Simulation summary

According to VASP (PBEsol), BP with Be impurities at 10^19 cm⁻³, grown at 1100 °C under conditions corresponding to 0.25 on a scale from anion-poor (0) to anion-rich (1) has a log10 of the hole concentration in cm⁻³ of 18.87, a log₁₀ of the solubility C_sol in cm⁻³ of 19.76 and a supersaturation (μ − μ_sat) of -0.338 eV.